Calculated properties

Calculations on Cu3NiAl4 (Im-3m) with DFT (r2SCAN) (remark: doubtful: it includes the strain energy of another functional's geometry) yield an energy of mixing ΔE_mix (reference states: NiAl and CuAl, both in space group Pm-3m) of -33.81 meV per atom.